{"formula": "AuLaMgZn", "sg": "Imm2, orthorhombic", "xc": "AM05", "D(E) averaged from about 0.4 eV below to about 0.4 eV above E_F [states/eV per atom]": 0.541}
{"formula": "Ge2In3Sb3Sn", "sg": "R3, rhombohedral", "xc": "LDA", "D(E) averaged from about 0.4 eV below to about 0.4 eV above E_F [states/eV per atom]": 0.377}
{"formula": "Mo3S6SnTe2", "sg": "P3m1, trigonal", "xc": "GGA-PBEsol", "D(E) averaged from about 0.4 eV below to about 0.4 eV above E_F [states/eV per atom]": 0.141}
{"formula": "CaPd2Zn2", "sg": "Fmmm, orthorhombic", "xc": "WC", "D(E) averaged from about 0.4 eV below to about 0.4 eV above E_F [states/eV per atom]": 0.355}